Simulation summary

At the PET-OMat-S (machine-learned potential) level, Cu2 Ru1 Sc2 (I4/mmm) (remark: without LO-TO splitting) shows a highest zone-center phonon of 297 cm⁻¹.

At the r²SCAN level, B3 V2 (Cmcm) (under biaxial strain of +2% in the (001) plane) (remark: without LO-TO splitting) shows a highest zone-center phonon of 920 cm⁻¹.

According to PET-OMat-S (machine-learned potential), In4Al3As2Bi5 (R3m) (remark: without LO-TO splitting) has a highest zone-center phonon of 323 cm⁻¹.

At the PET-OMAD-S (machine-learned potential) level, As4 B2 In5 Sb3 (R3m) (remark: without LO-TO splitting) shows a highest zone-center phonon of 571 cm⁻¹.

At the HSE level, Au2AgAl (P4/mmm) (remark: without LO-TO splitting) shows a highest zone-center phonon of 240 cm⁻¹.

At the MACE-MPA-0+D3(BJ) (machine-learned potential) level, As3 Sc1 Se4 Te2 (Cm) (remark: without LO-TO splitting) shows a highest zone-center phonon of 248 cm⁻¹.

At the r²SCAN level, Cd4SnS3Se2 (Imm2) (on the lattice of Pb4SnS3Se2) (remark: without LO-TO splitting) shows a highest zone-center phonon of 256 cm⁻¹.

According to SevenNet-l3i5 (machine-learned potential), Ir1 Ta8 (I4/mmm) (remark: without LO-TO splitting) has a highest zone-center phonon of 149 cm⁻¹.